DFT results

Calculations on Ge on Zr's site next to Hf on Zr's site in monoclinic ZrO2 (P21/c) (charge -1, spin 1/2, about C1 symmetry, nucleus: Zr with 7 O at 2.04 to 2.28 Å, 3.65 Å from the atom with the most spin) with PBEsol on HSE06 geometries (remark: this charge is never the stable one; the isotropic part lacks core polarization) yield a ⁹¹Zr dipolar hyperfine term T (A∥ = a_iso + 2T) of -1.56 MHz.
With PBEsol on HSE06 geometries, we obtain for the tungsten-aluminum pair (W_Hf–Al_Zr) in ordered Hf₀.₅Zr₀.₅O₂ (Pc) (polar orthorhombic phase, Hf and Zr in alternate (001) planes, charge -3, spin 1, about C1 symmetry, nucleus: Zr with 7 O at 2.06 to 2.45 Å and 1 W at 2.77 Å, 2.77 Å from the atom with the most spin) (remark: hardly checked against measurements for such a metal; the isotropic part lacks core polarization) a ⁹¹Zr dipolar hyperfine term T (A∥ = a_iso + 2T) of 1.10 MHz.